| Compound | Case | Functional | Remark | Fermi level, counted upwards from the conduction band minimum, at which the ion takes two electrons and parts into a neutral O vacancy and a distant ion (charge +1) [eV] |
|---|---|---|---|---|
| F on O's site in amorphous InGaZnO4 | mean over 3 sites with 3 In + 1 Ga around the replaced O | HSE | a learned potential made the glass; not checked against measurements; some of the neutral vacancies are shallow in r2SCAN, and may ionise in a larger cell | 0.70 |
| F_O in amorphous Ga-Zn oxide (Ga:Zn = 1:2) | O site, originally CN = 4 with r(O–Zn) = 1.90, 1.92, 1.95, 2.04 Å | r²SCAN | a learned potential made the glass; not checked against measurements; one site in one model | 0.37 |